HSE06 (partly with r2SCAN force constants) + T-matrix and Boltzmann transport predicts that a sulfur substitutional on oxygen in monoclinic Ga₂O₃ (threefold O site, two Ga_oct neighbors, charge +2, off-center S, free-carrier scattering neglected, 1e20 cm⁻³ defects) (remark: the same calculation in r2SCAN missed its lab check on dopants that give free carriers; the defect's scattering is probably a little low; the longest shear waves are probably too slow) has an average defect scattering rate of 1 THz phonons from the force-constant difference alone of 0.86 ns⁻¹.

r2SCAN + T-matrix and Boltzmann transport predicts that a titanium substitutional on gallium in GaAs (uncharged, spin moment 1 μB per defect, 1e20 defects per cm³) (remark: this method missed its lab check; leaves out scattering by the defect's spin or reorientation) has an average defect scattering rate of 0.5 THz phonons from the force-constant difference alone of 0.068 ns⁻¹, an average defect scattering rate of 1 THz phonons from the force-constant difference alone of 1.4 ns⁻¹, an average defect scattering rate of 1.5 THz phonons from the force-constant difference alone of 13 ns⁻¹, an average defect scattering rate of 2 THz phonons from the force-constant difference alone of 73 ns⁻¹, an average defect scattering rate of 3 THz phonons from the force-constant difference alone of 34 ns⁻¹ and an average defect scattering rate of 4 THz phonons from the force-constant difference alone of 2.6 ns⁻¹.